Simulation summary

compound	symmetry	system	functional	remark	result
SnH4 adsorbed on the bare (111) facet of Cu	-	coverage 1.14 per nm², reacted: split into SnH2 (on Cu) and 2 × H (on Cu), 2 Sn-H bonds opened	RPBE	the same calculation in r2SCAN+rVV10 missed its lab check	reactive adsorption energy from the gas (negative if exothermic) -0.81 eV
Mo	Im-3m	interstitial O at the coherent twin boundary on (112)	PBEsol on r2SCAN geometries	not checked against measurements; the reference site may not be converged; may not be converged with the cell's size	segregation energy (on the lowest site in the fault, negative if bound) -1.483 eV
Cl at the (10-12)[1-210] symmetric tilt grain boundary in hcp Ru	-	one solute atom per 0.69 nm²	DFT (r2SCAN)	this method missed its lab check	segregation energy from a substitutional site in bulk Ru (negative if bound) (most stable site) -1.04 eV
hydroxylated α-cristobalite SiO2(101) (single silanols, 4.9 OH/nm²)	-	O atom (in a molecule with no bond to the surface; bonded to H and O; accepting an H bond from O) of intact adsorbed H2O2, coverage = 0.61/nm2	r2SCAN ΔSCF on r2SCAN+rVV10 geometries	not checked against measurements	initial-state part of the O 1s shift (relative to O bonded to H and O in gaseous H2O2) 1.32 eV
corundum (aluminum oxide)	-	aluminum vacancy paired with silicon incorporated on the aluminum sublattice, charge +1, spin 3/2, about C3 symmetry, nucleus: Al with 6 O at 1.80 to 2.07 Å, 1.94 Å from the atom with the most spin, mean of 3 alike	r2SCAN on HSE06 geometries	the ground state is unsure	quadrupole coupling eQVzz/h of ²⁷Al 2.27 MHz; net spin on the atom (in its Voronoi cell) -0.006 electrons
La3Sn5	Cmcm, #63	relaxed using the r2SCAN functional, b the shortest axis and c the longest	DFT (PBEsol)	-	mean Fermi velocity 3.10 ×10⁵ m/s
reaction SeHF(g) → SeF(g) + H(g)	-	-	CCSD(T)//ωB97X-D3(BJ)	not checked against measurements	bond dissociation energy at 0 K 3.07 eV
InGaZnO4 (IGZO)	P2/m, #10	indium vacancy paired with lithium incorporated on the zinc sublattice, cations ordered, In site, first shell of 6 O with mean distance 2.19 Å, m_tot = 3 μB at q = +1 and 2 μB at q = 0	hybrid DFT (HSE06)	the same atoms are lower as another defect; from an extrapolated curve; such barriers missed their lab check, and real ones can be far lower	classical capture barrier from the configuration-coordinate curves (electron capture at charge +1) 0.33 eV; Marcus capture barrier (electron capture at charge +1) 0.61 eV; classical capture barrier from the configuration-coordinate curves (hole capture at charge 0) 0.08 eV; Marcus capture barrier (hole capture at charge 0) 0.10 eV
the reaction Rh(acac)(cod)* → Rh(CH3C(O)CHC(CH2)O)(cod)* + H* on Rh(111) precovered with 1.3 acac per nm²	-	1.57 nm² cell, acac: acetylacetonate, cod: 1,5-cyclooctadiene	RPBE//rev-vdW-DF2	the reactant is unbound in this method, so this means little	activation barrier from the adsorbed reactant 0.65 eV
CHCHCHCC* → CHCHCH* + C2* step on the Ni-terminated (100) facet of δ-Ni2Si, indexed with b < a < c	-	-	optB88-vdW//rev-vdW-DF2	not checked against measurements	reaction energy (each species adsorbed separately) 0.40 eV
SnO2:F (P42/mnm, 1.04% of O sites, [F] = 5.7×10²⁰ cm⁻³)	-	periodically doped with neutral impurities, r2SCAN cell parameters from before doping, excluding SOC	TASK on r2SCAN geometries	the same calculation in HSE06 missed its lab check	calculated change in the band gap on doping (between the host-like band edges) -0.044 eV
clean Ir(111) surface	-	S atom (bonded to H and C, and to Ir of the surface) of intact adsorbed EtSH, coverage = 0.98/nm2	PBEsol ΔSCF on r2SCAN+rVV10 geometries	its lab check passed, but had no case like this	core-level S 2p3/2 binding energy (from the Fermi level, calibrated to one measured line) 163.53 eV
RuCp2 adsorbed on bare monoclinic HfO2(-111)	-	coverage 0.76 × 10¹⁴ cm⁻², molecular state	RPA+rSE@PBEsol//r2SCAN+rVV10	not checked against measurements	adsorption energy (negative if bound) -0.94 eV
4H-SiC	P63mc	Ga on Si's site, in its lowest form at each charge	DD-r2SCAN	not checked against measurements	lowest principal value of the elastic dipole (positive if it expands the crystal) (charge -1, Fermi level at the valence band top) 5.2 eV; middle principal value of the elastic dipole (positive if it expands the crystal) (charge -1, Fermi level at the valence band top) 5.2 eV; highest principal value of the elastic dipole (positive if it expands the crystal) (charge -1, Fermi level at the valence band top) 9.2 eV
NiAl (nickel monoaluminide)	Pm-3m, #221	uniaxial strain ⊥ (111), zero transverse strain	DFT (r2SCAN)	past the first instability in r2SCAN	lowest phonon frequency (over a small supercell's wavevectors without the translations, negative if imaginary, at 15% tensile strain) -1.48 THz; lowest phonon frequency (over a small supercell's wavevectors without the translations, negative if imaginary, at 18% tensile strain) -1.94 THz
Si–O bond cleavage in Si(OH)F2-OSi(OH)3 (a cluster model of SiO2) by HF2⁻ in aqueous solution	-	microsolvated by 3 extra waters, 1 mol/L etchant, associative route	ωB97M-V/C-PCM//B3LYP-D4	this method missed its lab check	Gibbs energy of the product complex relative to the separated reactants (25 °C) -24.8 kJ/mol